Simulation summary

r²SCAN on HSE06 geometries run on wurtzite gallium mononitride, (B(Ga) + P(N)) complex, charge +1, spin 1/2, about Cs symmetry, nucleus: B with 3 N at 1.57 to 1.58 Å and 1 P at 2.15 Å, part of the defect, 2.15 Å from the atom with the most spin (remark: this charge is never the stable one; in a test radical the isotropic part was over 25% off the all-electron value) finished: isotropic hyperfine parameter a for ¹¹B = -20.0 MHz, b(¹¹B) (A∥ = a + 2b) = 3.49 MHz
DFT (r2SCAN) run on amorphous 2:1:3 indium-gallium-zinc oxide, O atom (bonded to 1 Ga and 3 Zn; 3.98 Å from the defect) at an O vacancy holding one H (charge +1; as H on metal; the missing O was bonded to 1 In, 1 Ga and 1 Zn; nearest metals Zn at 1.9 Å, In at 2.2 Å, In at 3.0 Å, Zn at 3.1 Å and Zn at 3.1 Å) (remark: such values missed their lab check; a learned potential made the glass; includes a lasting rearrangement of the glass) finished: ¹⁷O C_Q = -2.89 MHz, quadrupole asymmetry parameter η = 0.28
PBEsol on rescaled r²SCAN geometries run on Cu3Al (space group Pmmn, #59), freestanding [010]-oriented nanowire, 0.49 nm in diameter,, 8 atoms per axial period (Al2Cu6), b longer than a, at 300 K, conduction along the wire axis (remark: not checked against measurements; very sensitive to the Fermi level; run without spin, though it may be magnetic) finished: ballistic conductance for a Fermi level shift of -0.2 eV = 2.50 G₀, ballistic conductance for a Fermi level shift of -0.1 eV = 2.97 G₀, ballistic conductance for a Fermi level shift of +0.1 eV = 1.23 G₀, ballistic conductance for a Fermi level shift of +0.2 eV = 1.99 G₀
optB88-vdW//rev-vdW-DF2 run on reaction N2O* → NO* + N* on Ru(0001) precovered with 2.9 TMM per nm², 1.02 nm² cell, tmm: trimethylenemethane (remark: the same calculation in rev-vdW-DF2 missed its lab check on clean surfaces' barriers) finished: forward barrier E_a,fwd, referenced to the adsorbed reactant = 0.19 eV, transition-state energy relative to the separately adsorbed products = 2.19 eV, transition-state energy relative to the gas-phase reactant = -0.86 eV, difference in gas-referenced transition-state energy between the covered and clean surfaces (covered − clean) = 0.29 eV
r²SCAN ΔSCF run on amorphous 3:2:1 indium-gallium-zinc oxide, nearest metal to an H on metal at an O vacancy holding two H (charge +2) (remark: not checked against measurements; a learned potential made the glass; without the cell's charged background, about 0.2 eV higher per unit of positive charge) finished: Ga 2p binding energy minus its mean value in the defect-free film (averaged over 4 Ga sites) = 0.23 eV, Ga 2p CLS (min. of 4 Ga sites, site BE minus average Ga BE in the defect-free film) = 0.09 eV, highest Ga 2p core-level shift among 4 Ga sites, relative to the mean Ga 2p binding energy of the defect-free film = 0.30 eV
transition-state theory on ωB97M-V//r²SCAN+rVV10 with a CCSD(T) cluster correction run on H-passivated Ge(111), reaction SiCl2(g) + H* → SiHCl2* (insertion in a surface bond) at a surface Ge atom, cell cross-section 1.25 nm² parallel to the surface (remark: not checked against measurements) finished: common logarithm of the barrier-crossing frequency per free site, in s⁻¹, from the gas at 1 Torr and 300 °C = -1.5, common logarithm of the barrier-crossing frequency per free site, in s⁻¹, from the gas at 1 Torr and 400 °C = -1.0, common logarithm of the barrier-crossing frequency per free site, in s⁻¹, from the gas at 1 Torr and 500 °C = -0.7, log10 of the rate constant in s⁻¹ from the adsorbed state at 300 °C = 7.1, log10 of the rate constant in s⁻¹ from the adsorbed state at 400 °C = 7.8, log10 of the rate constant in s⁻¹ from the adsorbed state at 500 °C = 8.4
HSE06-D3(BJ)//r²SCAN+rVV10 with a ωB97M-V cluster correction run on a-SiO2 surface at a coverage of 4.1 F nm⁻², etch step (*O)2SiF2 + FNO(g) → (*O)SiF3 + *ONO (FNO breaking the Si-O back bond; once the site has reacted with 1 HF), 1.45 nm² slab cell, reaction at the Si with starting bonds of 1.56 and 1.57 Å to F and 1.60 and 1.60 Å to O, of which the 1.60 Å one is cleaved (remark: not checked against measurements; one patch of a glass that a learned potential made; one site of one small amorphous model; the surface is metastable, as it has a lower form) finished: binding energy of the reactant to the surface (negative if bound) = -0.29 eV, E_rxn (product minus isolated reactants) = -0.10 eV
DFT-PBEsol run on Ta (space group Im-3m), Co on Ta's site at the 1/2⟨111⟩ edge dislocation, Burgers vector 1/2⟨111⟩, line along ⟨112⟩, glide plane (110), one defect per 8.0 Å of line finished: distance between Co and its closest neighboring atom at the core = 2.42 Å, Löwdin charge on Co at the dislocation core = 0.41 e, distance of the lowest-energy site from the dislocation core centre = 0.9 Å, percentage excess in Voronoi volume at its preferred site in the pristine core = -2.7 %
DFT (r2SCAN) run on beryllium- and zirconium-codoped wurtzite AlN, with 4.17% and 4.17% of cation sites occupied, respectively, zero pressure, single Al44Be2Zr2N48 SQS realization, lowest switching path found with all atoms free to move independently, 48 f.u. (remark: not checked against measurements) finished: ΔE_sw (switching barrier) = 78.8 meV per formula unit
DFT (r2SCAN) run on a-InZnO (In:Zn = 1:3), O vacancy holding one H (charge +1) (remark: not checked against measurements; a learned potential made the glass; with the core hole its sign may differ; some sites aren't minima in HSE06; some sites include a lasting rearrangement of the glass) finished: 1σ of ΔE_B(O 1s, initial state) over 21 sites, each averaged over O within 4 Å of the defect, referenced to those atoms without the defect = 0.05 eV
ωB97M-V/C-PCM//B3LYP-D4 run on splitting of Si(OSiH3)(OH)F-OSiH3 (model cluster for SiO2) at its Si–O bond by the OH⁻ anion together with the N(CH3)4⁺ cation in aqueous medium, associative reaction path, 1 M etchant as a preformed complex, 3 added explicit waters (remark: this method missed its lab check; the change with temperature is unreliable) finished: log10 k (Eyring, per bond, k in s⁻¹, 80 °C, 1 M preassociated etchant) = 4.7
DFT (r2SCAN) run on boron monoarsenide (space group F-43m, #216), uniaxial tension along [100] superimposed on a constant hydrostatic tensile stress of 2 GPa, other stress components relaxed, stress and strain relative to the hydrostatic state finished: transverse strain perpendicular to the loading direction and to [010] at 1% tensile strain = -0.2 %, transverse strain perpendicular to the loading direction and to [010] at 2.5% tensile strain = -0.4 %, transverse strain perpendicular to the loading direction and to [010] at 5% tensile strain = -0.7 %, transverse strain perpendicular to the loading direction and to [010] at 7.5% tensile strain = -0.9 %, transverse strain perpendicular to the loading direction and to [010] at 10% tensile strain = -1.1 %, transverse strain perpendicular to the loading direction and to [010] at 12.5% tensile strain = -1.2 %